DFT results

monoclinic InGaZnO4 (P2/m), Rh_Ga defect, Ga and Zn ordered in rows, charge +2, atom: Zn with 5 O at 1.95 to 2.27 Å, 3.4 Å from the defect by r²SCAN ΔSCF (remark: such values missed their lab check, which had only other elements) -> EB(Zn 2p) − EB(Zn 2p, perfect crystal) 0.86 eV, initial-state term of ΔEB(Zn 2p) (defective minus perfect crystal) 1.20 eV, final-state relaxation contribution to the Zn 2p BE shift from the perfect-lattice value -0.34 eV